Calculated properties

Compound	Symmetry	Case	Functional	Work function [eV]	lab value
TaC	-	(001) film, about 9 Å thick, with Nb for the outermost Ta	GGA-PBEsol	3.59	-
PtPdSi2	P21/m	(010) surface, 7.1 Å film	rev-vdW-DF2	4.99	-
VMoN2(10-10) surface	No. 164	9.6-Å-thick slab	r²SCAN	4.31	-
IrPt(0 1 0) surface	No. 59	9.6-Å-thick slab	GGA-PBEsol	5.70	-
PbSi2Ge3	Imm2	(010) surface, 6.1 Å film	AM05	4.61	-
PdNiGe2(0 1 0) surface	No. 26	12.0-Å-thick slab	GGA-PBEsol	4.37	-
4H-elemental silver(0001) surface	No. 194	4.7-Å-thick slab	revPBE	4.26	Ag (fcc, Fm-3m): work function = 4.3 eV
NiCu	-	(11-20) film, about 7 Å thick ({110} on the underlying cubic axes), with Pt for the outermost Cu	GGA-PBEsol	5.09	-